Simulation summary

When the reaction Ru(PhEt)(Et-chd·H)* + H2 → Ru(Et-chd·H)(H2)* + PhEt on amorphous SiO2 (4.1 OH/nm²) after the reaction O-H* + Ru(PhEt)(Et-chd) → O-Ru(PhEt)(Et-chd·H)* (1.45 nm² cell, gas at 10 Pa) is calculated with transition-state theory on rev-vdW-DF2//r2SCAN+rVV10 (remark: not checked against measurements; a lower path may exist; from a constrained structure, not a true saddle; one patch of a glass that a learned potential made; the precursor's own reaction is doubtful; the slab has a lower form; with estimated vibrations), the log10 of the net rate per site in s⁻¹, ignoring competing reactions (150 °C) is -22.2, the log10 of the net rate per site in s⁻¹, ignoring competing reactions (250 °C) is -17.3, the log10 of the net rate per site in s⁻¹, ignoring competing reactions (350 °C) is -13.9 and the log10 of the net rate per site in s⁻¹, ignoring competing reactions (450 °C) is -11.5. We ran transition-state theory on optB88-vdW//r2SCAN+rVV10 on the reaction [C6H4N3]* + Mo(CO)6 → [C6H4N3]Mo(CO)5* + CO at a full inhibitor layer of benzotriazole (bound by benzotriazole + NH2* → C6H4N3* + NH3; 3.4 per nm²), less one molecule per cell, on a-Si3N4 with an areal density of 4.3 per nm² for NH2 and 4.3 per nm² for NH (1.16 nm² cell, gas at 10 Pa) (remark: not checked against measurements; an unconfirmed saddle; its edge-sharing tetrahedra may be unusually reactive; one patch of a glass that a learned potential made; the separated products may be too high; the slab has a lower form; with estimated vibrations) and found that its log10 of the net rate per site in s⁻¹, ignoring competing reactions (150 °C) is -5.7, its log10 of the net rate per site in s⁻¹, ignoring competing reactions (250 °C) is -4.6 and its log10 of the net rate per site in s⁻¹, ignoring competing reactions (350 °C) is -3.8. When the reaction OH* + PhCOOH → C7H5O2* + H2O (PhCOOH = benzoic acid) on amorphous Al2O3 with 7.2 OH per nm² (1.11 nm² cell, gas at 10 Pa) is calculated with transition-state theory on rev-vdW-DF2//r2SCAN+rVV10 (remark: this method missed its lab check on sticking probabilities; a lower path may exist; an unconfirmed saddle; includes a surface proton's move; one patch of a glass that a learned potential made; other bonds change too; the slab has a lower form; with estimated vibrations), the log10 of the net rate per site in s⁻¹, ignoring competing reactions (150 °C) is 4.4, the log10 of the net rate per site in s⁻¹, ignoring competing reactions (250 °C) is 4.3, the log10 of the net rate per site in s⁻¹, ignoring competing reactions (350 °C) is 4.3 and the log10 of the net rate per site in s⁻¹, ignoring competing reactions (450 °C) is 4.2. We ran transition-state theory on r2SCAN+rVV10 on the reaction [C2H3O2]* + Ru(cymene)(chd) → [C2H3O2]Ru(cymene)* + chd (Ru(cymene)(chd) = (1,3-cyclohexadiene)(p-cymene)ruthenium) at a full inhibitor layer of acetic acid (bound by AcOH → C2H3O2* + ½ H2; 7.6 per nm²), less one molecule per cell, on bare Ru(0001) (1.57 nm² cell, gas at 10 Pa) (remark: not checked against measurements; a spectator ligand has slipped on or left its metal; an unconfirmed saddle; with estimated vibrations) and found that its log10 of the net rate per site in s⁻¹, ignoring competing reactions (150 °C) is -29.1, its log10 of the net rate per site in s⁻¹, ignoring competing reactions (250 °C) is -23.6 and its log10 of the net rate per site in s⁻¹, ignoring competing reactions (350 °C) is -19.9. When the reaction MoCl5 → MoCl4* + Cl* at a full inhibitor layer of aniline (bound by aniline → C6H6N* + ½ H2; 2.6 per nm²), less one molecule per cell, on bare Mo(110) (1.54 nm² cell, gas at 10 Pa) is calculated with transition-state theory on r2SCAN+rVV10 (remark: not checked against measurements; an upper limit; with estimated vibrations), the log10 of the net rate per site in s⁻¹, ignoring competing reactions (250 °C) is 4.1, the log10 of the net rate per site in s⁻¹, ignoring competing reactions (400 °C) is 4.1 and the log10 of the net rate per site in s⁻¹, ignoring competing reactions (550 °C) is 4.0. When the reaction C3H7O* + H* → iPrOH at a full inhibitor layer of isopropanol (bound by iPrOH + OH* → C3H7O* + H2O; 5.0 per nm²) on a-HfO2 (6.7 OH/nm²) (1.19 nm² cell) is calculated with transition-state theory on optB88-vdW//r2SCAN+rVV10 (remark: r2SCAN+rVV10 missed its lab check on layers' densities and losses; one patch of a glass that a learned potential made; the loss may only thin the layer), the log10 of the net rate per site in s⁻¹, ignoring competing reactions (150 °C) is 5.5, the log10 of the net rate per site in s⁻¹, ignoring competing reactions (250 °C) is 7.9, the log10 of the net rate per site in s⁻¹, ignoring competing reactions (350 °C) is 9.4 and the log10 of the net rate per site in s⁻¹, ignoring competing reactions (450 °C) is 10.2. We ran transition-state theory on HSE06-D3(BJ)//r2SCAN+rVV10 on the reaction [C4H9O3P]H* + MoCl5 → [C4H9O3P]MoCl4* + HCl at a full inhibitor layer of butylphosphonic acid (bound by BuPO3H2 + OH* → PC4H10O3* + H2O; 3.4 per nm²) on a-TiO2 (4.1 OH/nm²) (1.46 nm² cell, gas at 10 Pa) (remark: not checked against measurements; from a constrained structure, not a true saddle; one patch of a glass that a learned potential made; the products lie above the transition state; with estimated vibrations) and found that its log10 of the net rate per site in s⁻¹, ignoring competing reactions (250 °C) is -0.2, its log10 of the net rate per site in s⁻¹, ignoring competing reactions (400 °C) is 0.0 and its log10 of the net rate per site in s⁻¹, ignoring competing reactions (550 °C) is -0.1. When the reaction [C2H3O2]* + Hf(NO3)4 → NO3* + [C2H3O2]Hf(NO3)3* at a full inhibitor layer of acetic acid (bound by AcOH → C2H3O2* + ½ H2; 7.4 per nm²) on bare (110) face of tungsten (1.48 nm² cell, gas at 10 Pa) is calculated with transition-state theory on optB88-vdW//r2SCAN+rVV10 (remark: not checked against measurements; from a constrained structure, not a true saddle; the adsorbed precursor is ionized, so this holds only at about one per cell; the final products' energy is unknown; with estimated vibrations), the log10 of the net rate per site in s⁻¹, ignoring competing reactions (150 °C) is -42.9, the log10 of the net rate per site in s⁻¹, ignoring competing reactions (250 °C) is -35.2 and the log10 of the net rate per site in s⁻¹, ignoring competing reactions (350 °C) is -30.0. When the reaction TiCl4 → TiCl4* (between the inhibitors) at a full inhibitor layer of acetylacetone (enol) (bound by Hacac → C5H7O2* + ½ H2; 3.4 per nm²), less one molecule per cell, on bare TiN(100) (1.78 nm² cell, gas at 10 Pa) is calculated with transition-state theory on r2SCAN+rVV10 (remark: not checked against measurements; from a constrained structure, not a true saddle; the adsorbed precursor is ionized, so this holds only at about one per cell; the product can fall back, so it assumes a further step that takes 1 s; the top may be a constrained point on the way into the layer; with estimated vibrations), the log10 of the net rate per site in s⁻¹, ignoring competing reactions (150 °C) is 4.3, the log10 of the net rate per site in s⁻¹, ignoring competing reactions (250 °C) is 4.2 and the log10 of the net rate per site in s⁻¹, ignoring competing reactions (350 °C) is 3.3. When the reaction C4H12NOSi* + H2 → C4H13NOSi + H* at a full inhibitor layer of bis(dimethylamino)dimethylsilane (bound by SiMe2(NMe2)2 + H* → SiC4H12N* + C2H7N; 3.1 per nm²) on amorphous Ta2O5 with 4.7 OH per nm² (1.27 nm² cell, gas at 10 Pa) is calculated with transition-state theory on rev-vdW-DF2//r2SCAN+rVV10 (remark: r2SCAN+rVV10 missed its lab check on layers' densities and losses; an unconfirmed saddle; one patch of a glass that a learned potential made; the loss may only thin the layer; the slab has a lower form; with estimated vibrations), the log10 of the net rate per site in s⁻¹, ignoring competing reactions (150 °C) is -16.5, the log10 of the net rate per site in s⁻¹, ignoring competing reactions (250 °C) is -12.6, the log10 of the net rate per site in s⁻¹, ignoring competing reactions (350 °C) is -9.9 and the log10 of the net rate per site in s⁻¹, ignoring competing reactions (450 °C) is -7.9. We ran transition-state theory on optB88-vdW//r2SCAN+rVV10 on the reaction HfI4 → HfI3* + I* at a full inhibitor layer of acetylacetone (enol) (bound by Hacac → C5H7O2* + ½ H2; 2.7 per nm²) on bare (111) face of copper (1.48 nm² cell, gas at 10 Pa) (remark: not checked against measurements; from a constrained structure, not a true saddle; the inhibitors move aside, over an unknown barrier; the rate leaves out the wait in a deeper state, so may be far too fast; the top may be a constrained point on the way into the layer; with estimated vibrations) and found that its log10 of the net rate per site in s⁻¹, ignoring competing reactions (150 °C) is 0.5, its log10 of the net rate per site in s⁻¹, ignoring competing reactions (250 °C) is 0.0 and its log10 of the net rate per site in s⁻¹, ignoring competing reactions (350 °C) is -0.3.